DFT results

According to r²SCAN+rVV10, InCr$_2$Te$_4$ (space group #227) has an average QTAIM atomic volume of In of 26.1 Å³, an average QTAIM atomic volume of Cr of 12.9 Å³ and an average QTAIM atomic volume of Te of 37.6 Å³.

At the r²SCAN+rVV10 level, BaAg$_2$SiSe$_4$ (space group #121) shows an average QTAIM atomic volume of Ag of 23.0 Å³, an average QTAIM atomic volume of Ba of 27.0 Å³, an average QTAIM atomic volume of Si of 8.1 Å³ and an average QTAIM atomic volume of Se of 31.1 Å³.

According to r²SCAN, diiodine pentoxide (space group #14) has an average QTAIM atomic volume of I of 16.0 Å³ and an average QTAIM atomic volume of O of 15.6 Å³.

According to r²SCAN, MoCr$_4$Al (space group #216) has an average QTAIM atomic volume of Mo of 17.0 Å³, an average QTAIM atomic volume of Cr of 12.5 Å³ and an average QTAIM atomic volume of Al of 8.9 Å³.

At the r²SCAN level, NbRuPtCu (space group #47) shows an average QTAIM atomic volume of Nb of 12.1 Å³, an average QTAIM atomic volume of Ru of 15.9 Å³, an average QTAIM atomic volume of Pt of 18.4 Å³ and an average QTAIM atomic volume of Cu of 11.1 Å³.

According to r²SCAN, MgNiIn$_5$ (space group #123) has an average QTAIM atomic volume of Mg of 7.8 Å³, an average QTAIM atomic volume of Ni of 16.0 Å³ and an average QTAIM atomic volume of In of 26.1 Å³.

At the r²SCAN level, K$_3$NaIrO$_6$ (space group #167) shows an average QTAIM atomic volume of K of 19.1 Å³, an average QTAIM atomic volume of Na of 8.8 Å³, an average QTAIM atomic volume of Ir of 9.5 Å³ and an average QTAIM atomic volume of O of 16.2 Å³.

According to r²SCAN, Hf$_2$ZrPd$_9$ (space group #123) has an average QTAIM atomic volume of Hf of 12.4 Å³, an average QTAIM atomic volume of Zr of 12.4 Å³ and an average QTAIM atomic volume of Pd of 17.0 Å³.

According to r²SCAN, NiPt$_2$Zn$_8$ (space group #71) has an average QTAIM atomic volume of Ni of 13.4 Å³, an average QTAIM atomic volume of Pt of 20.6 Å³ and an average QTAIM atomic volume of Zn of 12.5 Å³.

According to r²SCAN, Sc$_6$SiBi$_2$ (space group #189) has an average QTAIM atomic volume of Sc of 14.6 Å³, an average QTAIM atomic volume of Si of 36.5 Å³ and an average QTAIM atomic volume of Bi of 41.9 Å³.

At the r²SCAN level, CeNiZn2 (space group Cmcm) shows an average QTAIM atomic volume of Ce of 20.5 Å³, an average QTAIM atomic volume of Ni of 15.6 Å³ and an average QTAIM atomic volume of Zn of 16.7 Å³.

At the r²SCAN level, Ta3AlC (space group Cmcm) shows an average QTAIM atomic volume of Ta of 16.0 Å³, an average QTAIM atomic volume of Al of 14.8 Å³ and an average QTAIM atomic volume of C of 11.2 Å³.

According to r²SCAN, LaYPd$_2$ (space group #11) has an average QTAIM atomic volume of La of 23.3 Å³, an average QTAIM atomic volume of Y of 16.4 Å³ and an average QTAIM atomic volume of Pd of 27.9 Å³.

At the r²SCAN level, Ti$_3$SiC (space group #63) shows an average QTAIM atomic volume of Ti of 10.5 Å³, an average QTAIM atomic volume of Si of 22.8 Å³ and an average QTAIM atomic volume of C of 13.3 Å³.

At the r²SCAN+rVV10 level, Rb2LiAlBi2 (space group Ibam) shows an average QTAIM atomic volume of Rb of 31.9 Å³, an average QTAIM atomic volume of Li of 4.4 Å³, an average QTAIM atomic volume of Al of 13.8 Å³ and an average QTAIM atomic volume of Bi of 59.6 Å³.

According to r²SCAN, ZrVSn (space group #129) has an average QTAIM atomic volume of Zr of 17.2 Å³, an average QTAIM atomic volume of V of 14.5 Å³ and an average QTAIM atomic volume of Sn of 28.2 Å³.

At the r²SCAN+rVV10 level, Cs2HgZn2Se4 (space group C2/m) shows an average QTAIM atomic volume of Cs of 36.7 Å³, an average QTAIM atomic volume of Hg of 23.7 Å³, an average QTAIM atomic volume of Zn of 14.4 Å³ and an average QTAIM atomic volume of Se of 33.8 Å³.

According to r²SCAN, K$_2$P$_2$O$_5$F$_2$ (space group #15) has an average QTAIM atomic volume of K of 19.9 Å³, an average QTAIM atomic volume of P of 3.0 Å³, an average QTAIM atomic volume of O of 18.5 Å³ and an average QTAIM atomic volume of F of 16.6 Å³.

At the r²SCAN level, La$_2$Au$_2$Ge$_3$ (space group #63) shows an average QTAIM atomic volume of La of 22.6 Å³, an average QTAIM atomic volume of Au of 23.2 Å³ and an average QTAIM atomic volume of Ge of 21.8 Å³.

According to r²SCAN+U, Cr2Ti5O13 (space group P-1) has an average QTAIM atomic volume of Cr of 7.7 Å³, an average QTAIM atomic volume of Ti of 6.8 Å³ and an average QTAIM atomic volume of O of 12.1 Å³.

At the r²SCAN level, NH$_4$PbCl$_3$ (space group #146) shows an average QTAIM atomic volume of N of 17.0 Å³, an average QTAIM atomic volume of H of 3.1 Å³, an average QTAIM atomic volume of Pb of 24.9 Å³ and an average QTAIM atomic volume of Cl of 34.8 Å³.

At the r²SCAN level, Sr$_2$AcSbO$_6$ (space group #14) shows an average QTAIM atomic volume of Sr of 17.2 Å³, an average QTAIM atomic volume of Ac of 21.2 Å³, an average QTAIM atomic volume of Sb of 9.1 Å³ and an average QTAIM atomic volume of O of 15.3 Å³.

At the r²SCAN+U level, ThNp$_2$F$_{11}$ (space group #72) shows an average QTAIM atomic volume of Th of 16.9 Å³, an average QTAIM atomic volume of Np of 17.6 Å³ and an average QTAIM atomic volume of F of 16.1 Å³.

According to r²SCAN+rVV10, Cs2CdGeS4 (space group Fddd) has an average QTAIM atomic volume of Cs of 40.3 Å³, an average QTAIM atomic volume of Cd of 20.1 Å³, an average QTAIM atomic volume of Ge of 12.6 Å³ and an average QTAIM atomic volume of S of 35.3 Å³.